Calculated properties

DFT (PBE) run on Y2Cr12Sb7 (space group P3) finished: formation energy = 0.1 eV atom⁻¹
rVV10 run on Y2PF3 (space group Cmmm) finished: formation energy = -3.0 eV atom⁻¹